Compound & Case & Functional & Remark & Result \\
\hline
bare W(110) & reaction Mo(PhEt)2 → C16H19Mo* + H* (by C-H scission; Mo(PhEt)2 = bis(ethylbenzene)molybdenum) at a full inhibitor layer of ethanol (bound by EtOH → C2H5O* + ½ H2; 6.7 per nm²), 1.48 nm² cell & r2SCAN+rVV10 & not checked against measurements & reaction energy to the adsorbed products, relative to the separated reactants 0.67 eV \\
the reaction IrF2* + H* → IrF* + HF* on Ir(211) & - & r2SCAN+rVV10//rev-vdW-DF2 & this method puts whole depositions too far uphill & ΔE_rxn (species adsorbed separately) 0.27 eV \\
otherwise H-terminated Si(110) & reaction Ge2H6(g) → GeH3* + GeH3* (dissociative adsorption) at two bonded surface atoms (bare Si and bare Si), cell cross-section 1.25 nm² parallel to the surface & HSE06-D3(BJ)//r2SCAN+rVV10 with a ωB97M-V cluster correction & not checked against measurements; other bonds change too; the product isn't quite the equation's & reaction energy from separated reactants to product -1.26 eV \\
the reaction SiCl2I* → SiCl2* + I* on Ni/Si-terminated NiSi(111) & - & RPBE//rev-vdW-DF2 & not checked against measurements & ΔE_rxn (species adsorbed separately) -0.73 eV \\
CH3NC(CH3)O* + O* -> CH3NC(CH2)O* + OH* on Ru (10-11) & - & rev-vdW-DF2 & not checked against measurements & ΔE_rxn (species adsorbed separately) 0.33 eV \\
the reaction SiCl3* → SiCl2* + Cl* on Mo(111) & - & rev-vdW-DF2 & not checked against measurements & ΔE_rxn (species adsorbed separately) -0.72 eV \\
amorphous sp²-BN & reaction B-N + H2 → B-H + H-N of one molecule with one B-N bond, search over bonds of this kind, lowest result & r2SCAN on r2SCAN+rVV10 geometries & the same calculation in r2SCAN+rVV10 missed its lab check on reaction energies; the glass is a bond-switching model & reaction energy relative to the gas-phase molecule and the pristine glass (negative = exothermic) -2.47 eV \\
formation of iPr-amd* and SiI* from SiIN(C(CH3)(NCH(CH3)2))(CH(CH3)2)* on the CoSi2(111) surface terminated by Si atoms & iPr-amd: N,N'-diisopropylacetamidinate & optB88-vdW//rev-vdW-DF2 & not checked against measurements & ΔE_rxn (species adsorbed separately) 0.27 eV \\